Computed values

DFT-PBE gives orthorhombic C1 N1 Nb1 Zr1 (Pmm2, no. 25) (4 + 4 superlattice) a C–neighbour distance averaged over the 6 closest atoms of 2.274 Å.